DFT results

When dicarbonyl(cyclopentadienyl)(ethyl)ruthenium adsorbed on a full inhibitor layer of butanethiol (bound by BuSH → C4H9S* + ½ H2; 5.7 per nm²), less one molecule per cell, on bare Ru(0001) surface (1.57 nm² cell, gas at 10 Pa) is calculated with transition-state theory on optB88-vdW//r2SCAN+rVV10 (remark: not checked against measurements; with estimated vibrations), the log10 of the equilibrium site occupancy (fraction of sites) by the intact molecule at 250 °C, neglecting reactions is -7.1.
When HfCl4 adsorbed on a full inhibitor layer of CF3COOH (bound by CF3COOH + NH2* → C2O2F3* + NH3; 3.4 per nm²) on non-crystalline Si₃N₄ with 4.3 surface NH₂ and 4.3 surface NH per square nanometer (1.16 nm² cell, gas at 10 Pa) is calculated with transition-state theory on HSE06-D3(BJ)//r2SCAN+rVV10 (remark: not checked against measurements; one patch of a glass that a learned potential made; the slab has a lower form; with estimated vibrations), the log10 of the equilibrium site occupancy (fraction of sites) by the intact molecule at 250 °C, neglecting reactions is -4.8.
When bis(cyclopentadienyl)dihydridomolybdenum adsorbed on a full inhibitor layer of acetic acid (bound by AcOH → C2H3O* + O* + ½ H2; 3.9 per nm²), less one molecule per cell, on bare Mo(110) surface (1.54 nm² cell, gas at 10 Pa) is calculated with transition-state theory on optB88-vdW//r2SCAN+rVV10 (remark: not checked against measurements; with estimated vibrations), the log10 of the equilibrium site occupancy (fraction of sites) by the intact molecule at 250 °C, neglecting reactions is -0.8.
We ran transition-state theory on r2SCAN+rVV10 on pyrrole adsorbed on amorphous SiO2 with 4.1 OH per nm² (1.45 nm² cell, gas at 10 Pa) (remark: not checked against measurements; one patch of a glass that a learned potential made; the reference surface relaxed to a lower form; the slab has a lower form) and found that its log10 of the equilibrium site occupancy (fraction of sites) by the intact molecule at 250 °C, neglecting reactions is -4.2.
When bis(cyclopentadienyl)ruthenium adsorbed on a full inhibitor layer of pyridine (bound by pyridine → C5H4N* + ½ H2; 4.7 per nm²) on bare Cu(111) surface (1.48 nm² cell, gas at 10 Pa) is calculated with transition-state theory on rev-vdW-DF2//r2SCAN+rVV10 (remark: not checked against measurements; with estimated vibrations), the log10 of the equilibrium site occupancy (fraction of sites) by the intact molecule at 250 °C, neglecting reactions is -8.2.
When dimethylbis(methylcyclopentadienyl)hafnium adsorbed on a full inhibitor layer of aniline (bound by aniline + OH* → C6H6N* + H2O; 4.2 per nm²), less one molecule per cell, on amorphous HfO2 with 6.7 OH per nm² (1.19 nm² cell, gas at 10 Pa) is calculated with transition-state theory on HSE06-D3(BJ)//r2SCAN+rVV10 (remark: not checked against measurements; one patch of a glass that a learned potential made; with estimated vibrations), the log10 of the equilibrium site occupancy (fraction of sites) by the intact molecule at 250 °C, neglecting reactions is -6.7.
When butylphosphonic acid adsorbed on bare W(110) surface (1.13 nm² cell, gas at 10 Pa) is calculated with transition-state theory on optB88-vdW//r2SCAN+rVV10 (remark: not checked against measurements), the log10 of the equilibrium site occupancy (fraction of sites) by the intact molecule at 250 °C, neglecting reactions is 0.0.
When bis(ethylbenzene)molybdenum adsorbed on a full inhibitor layer of bis(dimethylamino)dimethylsilane (bound by SiMe2(NMe2)2 → SiC4H12N* + C2H6N*; 1.1 per nm²), less one molecule per cell, on pristine (100) surface of TiN (1.78 nm² cell, gas at 10 Pa) is calculated with transition-state theory on r2SCAN+rVV10 (remark: not checked against measurements; a structure isn't fully relaxed; with estimated vibrations), the log10 of the equilibrium site occupancy (fraction of sites) by the intact molecule at 250 °C, neglecting reactions is -5.9.